MACE-MPA-0 (machine-learned potential) gives wurtzite BeO (P63mc) (+1.6% biaxial strain in the (10-10) plane) a wavenumber of the lowest-lying optical phonon at the Brillouin zone centre (negative if imaginary) of 300.9 cm-1.
DFT (PBE) gives titanium orthosilicate (I-4) a wavenumber of the lowest-lying optical phonon at the Brillouin zone centre (negative if imaginary) of 22.03 cm-1, an average electronic part of the relative permittivity of 2.600, a directionally averaged long-wavelength refractive index of 1.612 and an optical anisotropy Δn (n_e − n_o) of 0.000.
PET-OMat-S (machine-learned potential) gives KLiSnN2 (P-4m2) (+0.5% (100) biaxial strain) a wavenumber of the lowest-lying optical phonon at the Brillouin zone centre (negative if imaginary) of 84.59 cm-1.
CHGNet 0.3.0 (machine-learned potential) gives marcasite-type ruthenium diphosphide (+1.5% (100) biaxial strain) (remark: doubtful: it relaxed to a cell whose proportions differ from the given one's by over 8%) a wavenumber of the lowest-lying optical phonon at the Brillouin zone centre (negative if imaginary) of -108.3 cm-1.
PET-MAD-S 1.6 (machine-learned potential) gives ZrPd3Si3Ge (Pm) a wavenumber of the lowest-lying optical phonon at the Brillouin zone centre (negative if imaginary) of 56.37 cm-1.
rigid-ion Morse (force field) gives ordered Sr0.5Ca0.5ZrO3 (P4/mmm) a wavenumber of the lowest-lying optical phonon at the Brillouin zone centre (negative if imaginary) of -176.3 cm-1.
DFT (PBE) predicts that CuBiSCl2 (Cmcm) (-2% uniaxial strain along [010]) has a wavenumber of the lowest-lying optical phonon at the Brillouin zone centre (negative if imaginary) of -34.60 cm-1.
DFT (PBEsol) gives ordered Hg0.5Zn0.5Se0.5Te0.5 (Pmm2) a wavenumber of the lowest-lying optical phonon at the Brillouin zone centre (negative if imaginary) of 27.22 cm-1.
PET-OMat-S (machine-learned potential) predicts that ordered Sc0.6In0.4N (Immm) has a wavenumber of the lowest-lying optical phonon at the Brillouin zone centre (negative if imaginary) of 107.0 cm-1.
SevenNet-0+D3(BJ) (machine-learned potential) gives magnesium niobate (P21/c) a wavenumber of the lowest-lying optical phonon at the Brillouin zone centre (negative if imaginary) of 73.09 cm-1.
GFN1-xTB (tight binding) gives L12 trinickel silicide (+2.4% (111) biaxial strain) a wavenumber of the lowest-lying optical phonon at the Brillouin zone centre (negative if imaginary) of -90.19 cm-1.
GFN1-xTB (tight binding) gives Si5CGe4 (Imm2) (+1.5% (001) biaxial strain) a wavenumber of the lowest-lying optical phonon at the Brillouin zone centre (negative if imaginary) of -73.39 cm-1.
rev-vdW-DF2 predicts that PZO (P4mm) has a wavenumber of the lowest-lying optical phonon at the Brillouin zone centre (negative if imaginary) of -54.40 cm-1.
DFT (PBEsol) predicts that ordered AlAs0.75P0.25 (P-43m) has a wavenumber of the lowest-lying optical phonon at the Brillouin zone centre (negative if imaginary) of 91.41 cm-1.
GFN1-xTB (tight binding) gives TaW6 (I4/mmm) a wavenumber of the lowest-lying optical phonon at the Brillouin zone centre (negative if imaginary) of 90.13 cm-1.
MACE-MPA-0 (machine-learned potential) gives ordered In0.5Ga0.5Se0.25Te0.75 (Fmm2) a wavenumber of the lowest-lying optical phonon at the Brillouin zone centre (negative if imaginary) of -52.91 cm-1.